We ran DFT-PBEsol on monoclinic CoRh2Ti (C2/m) and found that its volume is 12.9 Å³/atom. We ran AM05 on the neutral Y vacancy (7-fold site) in monoclinic CuY2Se (P21/m) (simulation box of 32 atoms) and found that its density of states within about 0.4 eV of the Fermi level is 0.675 states/eV per atom. We ran DFT-HSE06 on the (100) surface of orthorhombic ordered Mg0.4Zn0.6S (Imm2) (film 5.8 angstroms in thickness) and found that its electron affinity is 2.92 eV. We ran DFT-PBEsol on the (101) surface of tetragonal Au2SiTe4 (I-42m) (film 15.6 angstroms in thickness) and found that its surface energy is 0.26 J/m2. When the (010) surface of YbPtGe (Pnma) (6.5 Å film) is calculated with DFT-PBEsol, the work function is 4.00 eV. When Zr incorporated on the Ta sublattice (site 3 of 3) in monoclinic Mo3Ta5 (C2/m) (1 in every 15 substituted) is calculated with BEEF-vdW, the density of states within about 0.4 eV of the Fermi level is 0.864 states/eV per atom. When monoclinic CoTiSi (P21/m) is calculated with DFT-PBEsol, the shortest distance between two atoms is 2.251 Å. We ran DFT-PBEsol on the (11-20) surface of rhombohedral ordered Mg0.5Cd0.5S (R3m) (film 8.1 angstroms in thickness) and found that its electron affinity is 3.90 eV. When Ca substituting for Lu in scheelite-type LuVO4 (I41/a) (1 in 4) is calculated with WC, the theoretical widest gap near the Fermi level is 2.599 eV and the theoretical gap between filled and empty levels is 0.000 eV. Measurements on undoped LuVO4 (I41/amd) find a band gap of 3.8 eV (single crystal). When Zn incorporated on the In sublattice (site 3 of 3) in tetragonal In6As5Sb (P-4m2) (with 4.17% zinc) is calculated with DFT-r2SCAN, the lattice constant a is 4.380 Å, the lattice constant c is 18.30 Å, the mean distance from the doped site to its 4 nearest neighbours is 2.499 Å and the change in volume per atom is -1.085 %. When the (11-20) surface of trigonal Y2C (P-3m1) (film 3.5 angstroms in thickness) is calculated with DFT-HSE06 (remark: doubtful: it includes the strain energy of another functional's geometry), the surface energy is 1.00 J/m2. We ran DFT-PBEsol on cubic ordered LuSe0.25S0.75 (Pm-3m) and found that its bulk modulus is 108 GPa.